α-cristobalite SiO2(101) with 4.9 F per nm², then modified (O replaced by 2 F: 3.7 per nm²), recoil ejection of SiF3 from the surface, kick along the outward normal to the group SiF3 as a whole, which has 1 Si-O bond to the surface and whose Si lies 1.02 Å below the highest atom, 1.63 nm² cell at 0 K, one trajectory after a recoil of 10.96 eV, the departing fragment being the kicked atoms with any ligands that hung on them, less any that have broken away / r²SCAN molecular dynamics / normal-component kinetic energy of the leaving fragment at 12.14 fs 8.54 eV / normal-component kinetic energy of the leaving fragment at 23.99 fs 5.77 eV / normal-component kinetic energy of the leaving fragment at 40.5 fs 2.69 eV / normal-component kinetic energy of the leaving fragment at 67.09 fs 0.81 eV / normal-component kinetic energy of the leaving fragment at 105.9 fs 0.94 eV / normal-component kinetic energy of the leaving fragment at 144.9 fs 0.49 eV
a-HfO2 with an areal OH density of 6.7 nm⁻², recoil ejection of Hf(OH) from the surface, simulated at 0 K in a 1.19 nm² cell, one trajectory: Hf(OH) (5 Hf-O bonds to the surface, Hf 3.64 Å below the highest atom) kicked as a whole along the outward normal with 21.96 eV, the departing fragment being the kicked atoms plus any ligands held on them, less any that have broken away / r²SCAN molecular dynamics (remark: may be off, as the trajectory didn't conserve energy well; a learned potential made the glass) / normal-component kinetic energy of the leaving fragment at 102.57 fs 5.76 eV / normal-component kinetic energy of the leaving fragment at 124.96 fs 4.94 eV / normal-component kinetic energy of the leaving fragment at 147.2 fs 4.63 eV / normal-component kinetic energy of the leaving fragment at 171.47 fs 3.92 eV / normal-component kinetic energy of the leaving fragment at 198.63 fs 3.25 eV / normal-component kinetic energy of the leaving fragment at 227.11 fs 2.71 eV